Simulation summary

decomposition of *CH₂C(C)CHC to *CH₂CCHC and *C on O-modified Ru(0001) (O adatom coverage 9.8 nm⁻²), surface cell area 1.02 nm² / rev-vdW-DF2 (remark: this method missed its lab check on clean surfaces' barriers; the layer rearranges into a higher form than its reference, and a lower one may exist; the barrier may be too high, as the path starts above the reactants' lowest state) / barrier height from the adsorbed reactant to the transition state: 1.98 eV / reverse reaction barrier with respect to separately adsorbed products: 0.94 eV
decomposition of adsorbed MoO((CH₃)₃CN) to adsorbed Mo((CH₃)₃CN) and adsorbed O on Mo(321) / RPBE//rev-vdW-DF2 / barrier height from the adsorbed reactant to the transition state: 0.60 eV